Calculated properties

[PET-OMat-S (machine-learned potential)] Pb6SeS5 (C2/m), biaxially strained by -0.75% in the (010) plane: volume = 27.3 Å³ per atom
[PBE0] Ge5Sn3 (P3m1), uniaxially strained by -1.2% along [0001] (remark: doubtful: the step to a band edge, which was taken from another method's bands, may not hold here): calculated band gap = 0.25 eV